{"compound": "α-Al2O3", "system": "(Mg_Al–Cu_i) defect complex, charge -1, spin 1/2, about C3 symmetry, nucleus: O with 4 Al at 1.92 to 2.05 Å and 1 Cu at 2.18 Å, 3.9 Å from the atom with the most spin, mean of 3 alike", "method": "HSE", "remark": "this charge is never the stable one", "integrated p spin density inside the atomic PAW sphere [electrons]": 0.001}
{"compound": "monoclinic Ga2O3", "system": "(Be_Ga–V_Ga) defect complex, charge -1, spin 1/2, on the Ga site with 4 O at a mean 1.84 Å and the Ga site with 6 O at a mean 2.00 Å, about C1 symmetry, nucleus: O with 1 O at 1.30 Å and 1 Ga at 1.97 Å, 1.3 Å from the atom with the most spin", "method": "HSE", "remark": "this charge is never the stable one; the ground state is unsure", "integrated p spin density inside the atomic PAW sphere [electrons]": 0.367}
{"compound": "monoclinic HfO2", "space_group": "P21/c", "system": "Si on Hf's site next to W on Hf's site, charge -1, spin 1/2, about C1 symmetry, nucleus: O with 1 Si at 1.67 Å and 2 Hf at 2.11 to 2.19 Å, 4.89 Å from the atom with the most spin", "method": "HSE", "remark": "may be spin-contaminated", "integrated p spin density inside the atomic PAW sphere [electrons]": -0.036}
{"compound": "monoclinic ZrO2", "space_group": "P21/c", "system": "Ge on Zr's site next to interstitial F, charge 0, spin 1/2, about C1 symmetry, nucleus: O with 3 Zr at 2.04 to 2.11 Å, 4.58 Å from the atom with the most spin", "method": "HSE", "remark": "a lower, rearranged state exists", "integrated p spin density inside the atomic PAW sphere [electrons]": 0.015}
{"compound": "h-BN", "space_group": "P63/mmc, hexagonal", "system": "(Si_B–V_N) defect complex, at the measured lattice, charge +1, spin 1/2, about C2 symmetry, nucleus: N with 3 B at 1.41 to 1.45 Å, 1.41 Å from the atom with the most spin, mean of 2 alike", "method": "HSE", "integrated p spin density inside the atomic PAW sphere [electrons]": 0.019}
{"compound": "HfSiO4", "space_group": "I41/amd", "system": "Al on Si's site next to interstitial H, charge -1, spin 1/2, about C1 symmetry, nucleus: O with 1 Si at 1.64 Å and 2 Hf at 2.10 to 2.32 Å, 1.92 Å from the atom with the most spin", "method": "HSE", "remark": "this charge is never the stable one", "integrated p spin density inside the atomic PAW sphere [electrons]": 0.098}